{"compound": "InBr2I", "space_group": "P63/mmc", "method": "PBEsol", "remark": "doubtful: it relaxed to a cell whose proportions differ from the given one's by over 8%", "mean clamped-ion dielectric constant": 4.745, "n_avg (long-wavelength limit, mean over directions)": 2.178}